Formula & Symmetry & Functional & Result \\
\hline
tetragonal ordered AlSb0.5P0.5 & No. 122 & r²SCAN+rVV10 & mean Bader charge (Al) 2.02 e; mean Bader charge (Sb) -1.84 e; mean Bader charge (P) -2.19 e \\
hexagonal LaY6Sc2 & No. 189 & DFT-r2SCAN & mean Bader charge (La) -0.96 e; mean Bader charge (Y) 0.37 e; mean Bader charge (Sc) -0.62 e \\
Nb2O2(SO4)3 & Pna21 & DFT-r2SCAN & mean Bader charge (Nb) 2.84 e; mean Bader charge (S) 4.13 e; mean Bader charge (O) -1.29 e \\
monoclinic ordered AgAlSe0.5S1.5 & No. 5 & DFT-r2SCAN & mean Bader charge (Ag) 0.42 e; mean Bader charge (Al) 2.32 e; mean Bader charge (Se) -1.30 e; mean Bader charge (S) -1.40 e \\
Ni5Ge2 & P63cm & DFT-r2SCAN & mean Bader charge (Ni) -0.05 e; mean Bader charge (Ge) 0.13 e \\
trigonal Ba3SrRh2O9 & No. 164 & DFT-r2SCAN & mean Bader charge (Ba) 1.60 e; mean Bader charge (Sr) 1.56 e; mean Bader charge (Rh) 1.80 e; mean Bader charge (O) -1.11 e \\
tetragonal La2MgPt3Si4 & No. 115 & DFT-r2SCAN & mean Bader charge (La) 1.59 e; mean Bader charge (Mg) 1.57 e; mean Bader charge (Pt) -1.83 e; mean Bader charge (Si) 0.18 e \\
triclinic C18H12MnNO7 & No. 2 & r²SCAN+rVV10 & mean Bader charge (N) -1.30 e; mean Bader charge (H) 0.08 e; mean Bader charge (Mn) 1.15 e; mean Bader charge (C) 0.42 e; mean Bader charge (O) -1.20 e \\
tetragonal TiCuGa2 & No. 123 & DFT-r2SCAN & mean Bader charge (Ti) 1.25 e; mean Bader charge (Cu) -0.46 e; mean Bader charge (Ga) -0.40 e \\
monoclinic LiAc2IrO6 & No. 14 & DFT-r2SCAN & mean Bader charge (Li) 0.91 e; mean Bader charge (Ac) 2.29 e; mean Bader charge (Ir) 1.94 e; mean Bader charge (O) -1.24 e \\
triclinic DyMoO4Br & No. 2 & DFT-r2SCAN & mean Bader charge (Dy) 2.25 e; mean Bader charge (Mo) 2.77 e; mean Bader charge (O) -1.08 e; mean Bader charge (Br) -0.70 e \\
rhombohedral Cs3AuTe2 & No. 167 & r²SCAN+rVV10 & mean Bader charge (Cs) 0.77 e; mean Bader charge (Au) -0.48 e; mean Bader charge (Te) -0.91 e \\
monoclinic ordered GeI0.5Cl1.5 & No. 12 & r²SCAN+rVV10 & mean Bader charge (Ge) 1.06 e; mean Bader charge (I) -0.34 e; mean Bader charge (Cl) -0.59 e \\
Ag7SeF5 & Cmcm & DFT-r2SCAN & mean Bader charge (Ag) 0.61 e; mean Bader charge (Se) -0.53 e; mean Bader charge (F) -0.75 e \\
BiAu3O6 & C2/m & DFT-r2SCAN & mean Bader charge (Bi) 2.04 e; mean Bader charge (Au) 1.21 e; mean Bader charge (O) -0.95 e \\
YZr3N4 & Cmmm & DFT-r2SCAN & mean Bader charge (Y) 1.81 e; mean Bader charge (Zr) 2.02 e; mean Bader charge (N) -1.97 e \\
trigonal Mg6Sn2Ge & No. 164 & DFT-r2SCAN & mean Bader charge (Mg) 1.53 e; mean Bader charge (Sn) -3.05 e; mean Bader charge (Ge) -3.07 e \\
Cs6MgCl8 & Fm-3m & r²SCAN+rVV10 & mean Bader charge (Cs) 0.86 e; mean Bader charge (Mg) 1.75 e; mean Bader charge (Cl) -0.86 e \\
NiPd2Pt2 & R-3m & DFT-r2SCAN & mean Bader charge (Ni) 0.49 e; mean Bader charge (Pd) 0.02 e; mean Bader charge (Pt) -0.26 e \\
cubic CoIn4 & No. 229 & DFT-r2SCAN & mean Bader charge (Co) -0.29 e; mean Bader charge (In) 0.07 e \\
orthorhombic KLiThS3 & No. 63 & r²SCAN+rVV10 & mean Bader charge (K) 0.84 e; mean Bader charge (Li) 0.87 e; mean Bader charge (Th) 2.36 e; mean Bader charge (S) -1.35 e \\
trigonal Au7In3 & No. 165 & DFT-r2SCAN & mean Bader charge (Au) -0.38 e; mean Bader charge (In) 0.88 e \\
K2EuWO4(PO4) & Ibca & DFT-r2SCAN & mean Bader charge (K) 0.89 e; mean Bader charge (Eu) 2.20 e; mean Bader charge (W) 2.92 e; mean Bader charge (P) 3.87 e; mean Bader charge (O) -1.35 e \\
trigonal NiPt2Zn3 & No. 164 & DFT-r2SCAN & mean Bader charge (Ni) 0.02 e; mean Bader charge (Pt) -0.85 e; mean Bader charge (Zn) 0.56 e \\
trigonal K3Be2PaO6 & No. 164 & DFT-r2SCAN & mean Bader charge (K) 0.84 e; mean Bader charge (Be) 1.74 e; mean Bader charge (Pa) 2.96 e; mean Bader charge (O) -1.49 e \\
NaNi2CoO6 & C2/m & r²SCAN+U & mean Bader charge (Na) 0.91 e; mean Bader charge (Ni) 1.53 e; mean Bader charge (Co) 1.51 e; mean Bader charge (O) -0.91 e \\
monoclinic NaBiO2 & No. 13 & DFT-r2SCAN & mean Bader charge (Na) 0.88 e; mean Bader charge (Bi) 1.75 e; mean Bader charge (O) -1.31 e \\
La2C2Bi & C2/c & DFT-r2SCAN & mean Bader charge (La) 1.68 e; mean Bader charge (C) -0.92 e; mean Bader charge (Bi) -1.52 e \\
monoclinic CaIrZnAl & No. 12 & DFT-r2SCAN & mean Bader charge (Ca) 1.39 e; mean Bader charge (Ir) -2.80 e; mean Bader charge (Zn) -0.04 e; mean Bader charge (Al) 1.45 e \\
tetragonal TiVPd & No. 129 & DFT-r2SCAN & mean Bader charge (Ti) 1.23 e; mean Bader charge (V) -0.22 e; mean Bader charge (Pd) -1.01 e \\
triclinic C10H12O14Y2 & No. 2 & r²SCAN+rVV10 & mean Bader charge (Y) 2.36 e; mean Bader charge (H) 0.26 e; mean Bader charge (C) 1.03 e; mean Bader charge (O) -1.29 e \\
orthorhombic Zr6Rh5Zn & No. 71 & DFT-r2SCAN & mean Bader charge (Zr) 1.52 e; mean Bader charge (Rh) -1.70 e; mean Bader charge (Zn) -0.61 e \\